* LiNaB₂C₂ (P6̄m2), SL with (m, n) = (4, 4): DFT-r2SCAN electron effective mass 0.36 m₀